Computed values

Q: What does GGA-PBE give for TiC (space group Fm-3m) (using the ZrC cell parameters)?
A: The DOS within ~0.2 eV of E_F is 0.182 states/eV per atom and the mean magnitude of the group velocity on the Fermi surface is 5.241 10⁵ m/s.